Computed values

Task: estimate the DFT-r2SCAN result for BaZrN2 in P4/nmm.
Answer: mean electron mass 0.34 m_e

Q: What does DFT-r2SCAN give for SrCu2O2 in I41/amd?
A: The mean electron mass is 0.46 m_e.

Task: estimate the DFT-r2SCAN result for ordered Sr₀.₅Ca₀.₅TeO₃ in P2₁/c, No. 14.
Answer: mean electron mass 1.79 m_e

Q: What does r2SCAN+rVV10 give for PbS₂Sb₂Se₂ in R3̄m, No. 166?
A: The mean electron mass is 0.18 m_e.

Task: estimate the r2SCAN+rVV10 result for Br₄IRbSn₂ in I4/mcm, No. 140.
Answer: mean electron mass 0.27 m_e

Task: estimate the r2SCAN+rVV10 result for CuCrS₂ (copper chromium disulfide) in R3m, No. 160.
Answer: mean electron mass 2.29 m_e

Task: estimate the DFT-r2SCAN result for Ba2BiNbO6 in Fm-3m.
Answer: mean electron mass 2.37 m_e

Q: What does DFT-r2SCAN give for Ca₂N₂Zn in I4/mmm, No. 139?
A: The mean electron mass is 1.24 m_e.

Q: What does r2SCAN+rVV10 give for AgCuS in Cmcm?
A: The mean electron mass is 0.50 m_e.

Q: What does r2SCAN+rVV10 give for chalcopyrite lithium indium telluride?
A: The mean electron mass is 0.28 m_e.

Q: What does r2SCAN+D4 give for I₂Te₂Zn₃ in P4̄m2, No. 115?
A: The mean electron mass is 0.20 m_e.

Q: What does r2SCAN+rVV10 give for Sc2CI2 in P-3m1?
A: The mean electron mass is 0.61 m_e.

Task: estimate the r2SCAN+rVV10 result for Ag₂Br₆Te in C2/m, No. 12.
Answer: mean electron mass 1.06 m_e

Task: estimate the DFT-r2SCAN result for SiAsH in P21/m.
Answer: mean electron mass 0.34 m_e

Task: estimate the DFT-r2SCAN result for CaMn2P2 in P-3m1.
Answer: mean electron mass 1.02 m_e

Q: What does HSE06 with spin-orbit coupling where it matters give for Ba₂HfO₆Sn in Fm3̄m, No. 225 (carriers: electrons)?
A: The mean electron mass is 0.37 m_e.

Task: estimate the DFT-r2SCAN result for WSeS in P-6m2.
Answer: mean electron mass 0.46 m_e

Q: What does DFT-r2SCAN give for O₆SbSnY in Pna2₁, No. 33?
A: The mean electron mass is 0.39 m_e.

Q: What does DFT-r2SCAN give for Cu₂HgI₄ (copper(I) tetraiodomercurate(II)) in P4̄2m, No. 111?
A: The mean electron mass is 0.27 m_e.

Task: estimate the DFT-r2SCAN result for I₄PbSn in C2/m, No. 12.
Answer: mean electron mass 0.38 m_e

Task: estimate the DFT-r2SCAN result for InS₃Sb in Pnma, No. 62.
Answer: mean electron mass 0.44 m_e

Task: estimate the DFT-r2SCAN result for Li5Al3Si2P2 in P-4m2.
Answer: mean electron mass 0.30 m_e

Task: estimate the DFT-r2SCAN result for Ag2BaGeSe4 in I222.
Answer: mean electron mass 0.45 m_e

Task: estimate the r2SCAN+D4 result for 3R-molybdenum diselenide in R3m, No. 160.
Answer: mean electron mass 0.80 m_e
As measured, MoSe2 (P63/mmc) has an electron mass of 0.8 m_e (monolayer).